Formula  Space group  Functional  Calculated least direct gap [eV]  Density [g/cm³]
CsF$_{6}$LuZn  Pnma  PBE0  8.20  5.38